First-principles data

Compound; Symmetry; Case; Theory; Substitution energy [eV]
FrScSe2; P63/mmc; Rb substituting for Fr, 1 in 8; DFT (r2SCAN); -0.2